Simulation summary

Task: estimate the r2SCAN+rVV10 result for CsPaI6 (space group R-3m, No. 166).
Answer: electron density-of-states effective mass 29 mₑ, effective density of states at the conduction band edge at 300 K 3.8e+21 per cm³, energy separation to the next conduction band 0.15 eV, effective mass of holes 0.89 mₑ, mh* (DOS) 0.93 mₑ and effective density of states in the valence band at 300 K 2.3e+19 per cm³

Task: estimate the HSE06 hybrid DFT result for Ba2Be2PuO6 (space group R-3m, No. 166).
Answer: calculated minimum direct band gap 3.10 eV

Q: What does HSE06 hybrid DFT give for Na2SrThTe4 (space group P2/m)?
A: The calculated minimum direct band gap is 1.88 eV, the bandgap calculated with spin–orbit coupling (SOC) is 1.63 eV and the calculated smallest same-k valence-to-conduction gap with SOC is 1.63 eV.

Task: estimate the r2SCAN+rVV10 result for BaSrPd2As2 (space group P-3m1, No. 164).
Answer: σ_abs/V for a small spherical nanoparticle in water at λ = 400–700 nm 32 μm²/μm³ and σ_abs/V for a small spherical nanoparticle in water at λ = 700–1350 nm 6.2 μm²/μm³

Task: estimate the r2SCAN+rVV10 result for TlAuBr2 (space group C2/m, No. 12).
Answer: formation energy relative to the convex hull 82 meV/atom, cohesive energy 2.76 eV atom⁻¹, ρ 7.82 g cm⁻³ and E_form (SOC) -0.417 eV atom⁻¹

Q: What does r2SCAN meta-GGA give for Y2TiNi4Ge3 (space group P-4m2, No. 115)?
A: The μ0M is 0.13 T and the spin polarisation P(EF) is -4 %.

Q: What does r2SCAN meta-GGA give for CaGeF (space group R-3m, No. 166)?
A: The pressure derivative of the band gap is -1.7 meV/GPa, the calculated volumetric deformation potential of the energy gap is 0.11 eV, the calculated change in the smallest direct energy gap per unit volumetric strain is -5.15 eV and the bulk modulus −V(∂P/∂V) is 66.8 GPa.

Task: estimate the r2SCAN meta-GGA result for RbKNa2Li12Si4O16 (space group I4/m, No. 87).
Answer: absolute value of the nuclear quadrupole coupling constant of potassium 3.79 MHz, highest ν_NQR(K) 1.89 MHz, EFG Vzz (Na) -0.35 ×10²¹ V/m², EFG asymmetry parameter η at the Na site 0.00, absolute value of the nuclear quadrupole coupling constant of sodium 0.892 MHz and highest ν_NQR(Na) 0.446 MHz

Task: estimate the r2SCAN meta-GGA result for Ba2Mg4InSn3 (space group P-4m2, No. 115).
Answer: volume 29 Å³/atom

Q: What does r2SCAN meta-GGA give for BaAu11Al (space group C2/m, No. 12)?
A: The interband ε2 at 0.5 eV is 80, the interband ε2 at 0.75 eV is 61, the interband ε2 at 1 eV is 47, the interband ε2 at 1.25 eV is 37, the interband ε2 at 1.5 eV is 24 and the interband ε2 at 2 eV is 14.

Task: estimate the r2SCAN meta-GGA result for Hf4WZn3 (space group P4/mmm, No. 123).
Answer: B0 133 GPa

Task: estimate the r2SCAN+rVV10 result for Cs3Rb2NaAs2 (space group P3m1, No. 156).
Answer: heat of formation -0.4 eV atom⁻¹

Task: estimate the r2SCAN meta-GGA result for Ag5Zn8 (space group I-43m, No. 217).
Answer: reflectivity at 450 nm 74 %, reflectivity at 550 nm 73 %, reflectivity at 633 nm 72 % and reflectivity at 650 nm 72 %

Task: estimate the r2SCAN meta-GGA result for Y2Ni3PtP4 (space group P-4m2).
Answer: L* 76, redness (a*) 2, CIE b* 0.00 and C* 2

Q: What does r2SCAN meta-GGA give for Ni3Pd4Cu (space group C2/m, No. 12)?
A: The logarithmic derivative of the magnetic moment with respect to volume is 0.64 and the bulk modulus −V(∂P/∂V) is 172 GPa.

Task: estimate the r2SCAN meta-GGA result for SmNi9In2 (space group P4/mbm, No. 127) (remark: 4f moments left out).
Answer: logarithmic derivative of the magnetic moment with respect to volume 1.82 and bulk modulus −V(∂P/∂V) 154 GPa